Calculated properties

SrMgIn₆ [Fm3̄m, cubic] | DFT (r2SCAN) | theoretical density: 6.33 g/cm^3 | formation energy with respect to competing phases: 94 meV per atom | E_coh: 2.44 eV/atom | density of states at the Fermi energy: 0.44 per eV per atom
Lu₂RhIr [Fm3̄m, cubic] | DFT (LDA) | theoretical density: 15.23 g/cm^3 | density of states at the Fermi energy: 0.33 per eV per atom
CaSnN₂ [P6₃/mmc, hexagonal] | DFT (r2SCAN) | theoretical density: 5.93 g/cm^3 | formation energy with respect to competing phases: 25 meV per atom | E_coh: 4.31 eV/atom
AgNO₃·H₂O [C2, monoclinic] | DFT (r2SCAN) | theoretical density: 3.50 g/cm^3 | formation energy with respect to competing phases: 15 meV per atom | E_coh: 3.53 eV/atom
YCd₂In [Fm3̄m, cubic] | DFT (PBEsol) | theoretical density: 7.79 g/cm^3 | density of states at the Fermi energy: 0.26 per eV per atom
AgSb₂Se₃Cl [C2/m, monoclinic] | r2SCAN+rVV10 | theoretical density: 5.67 g/cm^3 | formation energy with respect to competing phases: 21 meV per atom | E_coh: 2.99 eV/atom
HgVO₃ [P2₁/c, monoclinic] | r2SCAN+rVV10 | theoretical density: 7.08 g/cm^3 | formation energy with respect to competing phases: -22 meV per atom | E_coh: 4.76 eV/atom
Li₂NH [Pmmn, orthorhombic] | r2SCAN+D3 | theoretical density: 1.53 g/cm^3; vs experiment: Li2NH (phase not stated): density 1.48 g/cm³
Sc2HfZr4Ir3 [P4/mbm] | DFT (r2SCAN) | theoretical density: 9.58 g/cm^3 | E_coh: 6.53 eV/atom | density of states at the Fermi energy: 0.70 per eV per atom
AlHfF7 [P21] | DFT (r2SCAN) | theoretical density: 5.39 g/cm^3 | formation energy with respect to competing phases: 15 meV per atom | E_coh: 5.76 eV/atom
NaZrTe₂ [R3̄m, rhombohedral] | DFT (r2SCAN) | theoretical density: 5.44 g/cm^3 | formation energy with respect to competing phases: 14 meV per atom | E_coh: 3.93 eV/atom | density of states at the Fermi energy: 0.53 per eV per atom
W2ReB12 [Cmcm] | DFT (r2SCAN) | theoretical density: 9.27 g/cm^3 | formation energy with respect to competing phases: 23 meV per atom | E_coh: 6.75 eV/atom | density of states at the Fermi energy: 0.13 per eV per atom
La2MgTiO6 [P21/m] | DFT (PBEsol) | theoretical density: 6.12 g/cm^3
SrZn₂P₂ [P3̄m1, trigonal] | r2SCAN+rVV10 | theoretical density: 4.60 g/cm^3 | formation energy with respect to competing phases: -99 meV per atom | E_coh: 3.32 eV/atom
BaGaGeH [P3m1, trigonal] | DFT (r2SCAN) | theoretical density: 5.47 g/cm^3 | formation energy with respect to competing phases: -32 meV per atom | E_coh: 3.39 eV/atom
Hg₂Zn₂(SO₄)₃ [C2/c, monoclinic] | DFT (r2SCAN) | theoretical density: 5.23 g/cm^3 | formation energy with respect to competing phases: 44 meV per atom | E_coh: 3.80 eV/atom
Sc₄O₄(OH)₃F [Pm, monoclinic] | DFT (r2SCAN) | theoretical density: 3.27 g/cm^3 | formation energy with respect to competing phases: 22 meV per atom | E_coh: 5.97 eV/atom
Ca2MgPt2 [Immm] | DFT (r2SCAN) | theoretical density: 7.47 g/cm^3 | formation energy with respect to competing phases: -10 meV per atom | E_coh: 4.38 eV/atom | density of states at the Fermi energy: 0.41 per eV per atom
NaN [I4̄m2, tetragonal] | DFT (r2SCAN) | theoretical density: 2.17 g/cm^3 | formation energy with respect to competing phases: 108 meV per atom | density of states at the Fermi energy: 0.34 per eV per atom
Cs₂BH₄ [P3m1, trigonal] | r2SCAN+rVV10 | theoretical density: 2.25 g/cm^3 | formation energy with respect to competing phases: 24 meV per atom | E_coh: 2.84 eV/atom | density of states at the Fermi energy: 0.17 per eV per atom
NaCl-type YSb | DFT (r2SCAN) | theoretical density: 5.85 g/cm^3 | formation energy with respect to competing phases: -307 meV per atom | E_coh: 4.73 eV/atom | density of states at the Fermi energy: 0.11 per eV per atom; vs experiment: density 5.97 g/cm³ (cubic), cohesive energy 911 kJ/mol (heats of formation)
HfAl₂ [Cmmm, orthorhombic] | DFT (PBEsol) | theoretical density: 7.45 g/cm^3 | density of states at the Fermi energy: 0.31 per eV per atom; vs experiment: HfAl2 (P63/mmc): density 7.532 g/cm³ (X-ray)
CaZnH₄ [I4̄2m, tetragonal] | r2SCAN+rVV10 | theoretical density: 2.64 g/cm^3 | formation energy with respect to competing phases: 26 meV per atom | E_coh: 2.56 eV/atom
LaAu₅ [P6/mmm, hexagonal] | r2SCAN+rVV10 | theoretical density: 14.99 g/cm^3 | E_coh: 4.36 eV/atom | density of states at the Fermi energy: 0.41 per eV per atom
BaGa₂O₃S [Imm2, orthorhombic] | DFT (r2SCAN) | theoretical density: 4.84 g/cm^3 | formation energy with respect to competing phases: 14 meV per atom | E_coh: 4.93 eV/atom
Li5Sb4 [I4/mmm] | r2SCAN+rVV10 | theoretical density: 4.66 g/cm^3 | formation energy with respect to competing phases: 105 meV per atom | E_coh: 2.58 eV/atom | density of states at the Fermi energy: 0.23 per eV per atom
LaBiGeO5 [Cc] | DFT (r2SCAN) | theoretical density: 6.60 g/cm^3 | formation energy with respect to competing phases: 59 meV per atom | E_coh: 5.33 eV/atom
Li₄TiS₃Br₂ [Imm2, orthorhombic] | r2SCAN+rVV10 | theoretical density: 3.11 g/cm^3 | formation energy with respect to competing phases: 34 meV per atom | E_coh: 3.96 eV/atom
Pb₂Bi₂HgTe₅ [P3̄m1, trigonal] | DFT (r2SCAN) | theoretical density: 7.65 g/cm^3 | formation energy with respect to competing phases: 24 meV per atom | E_coh: 2.51 eV/atom
CuAu4 [I4/m] | DFT (r2SCAN) | theoretical density: 17.12 g/cm^3 | formation energy with respect to competing phases: 20 meV per atom | density of states at the Fermi energy: 0.27 per eV per atom
ullmannite NiSbS | DFT (r2SCAN) | theoretical density: 6.76 g/cm^3 | formation energy with respect to competing phases: -13 meV per atom | E_coh: 3.73 eV/atom | density of states at the Fermi energy: 0.40 per eV per atom; vs experiment: density 6.65 g/cm³ (ullmannite, specific gravity of mineral)
CaNiCu₄ [P6̄m2, hexagonal] | DFT (PBEsol) | theoretical density: 6.92 g/cm^3 | density of states at the Fermi energy: 0.35 per eV per atom